Calculated properties

TiW [Cmmm], (010) surface, 6.8 Å film | GGA-PBEsol (remark: doubtful: it includes the strain energy of another functional's geometry) | surface energy: 2.89 J/m2